First-principles data

Calculations on 2D NbOClBr of NbOI$_{2}$ type with alternating Cl–Br bridge order and metal pairing across Cl (polar input structure, geometry optimized) with HSE06 on r²SCAN+rVV10 geometries (remark: not checked against measurements) yield an in-plane component of the 2D polarization of 133 pC/m and a metal-ion effective charge averaged over its polar off-centering of 9.6 e.

With LDA, we obtain for an SnS-type monolayer of SnGeSeTe (Ge and Se above, Sn and Te below) (relaxed from a polar start) (remark: not checked against measurements; the polarization's branch is taken from another method; another form is lower than the polar one) an in-plane component of the 2D polarization of 309 pC/m and a metal-ion effective charge averaged over its polar off-centering of 5.2 e.